- Ag2Cu2Al (P3m1), Au substituting for Cu (site 4 of 4), 6.25% Au: r²SCAN lattice parameter along the a axis 2.807 angstrom, lattice parameter c 21.69 angstrom, mean dopant-site bond length (CN = 12) 2.761 angstrom, change in average atomic volume 0.926 %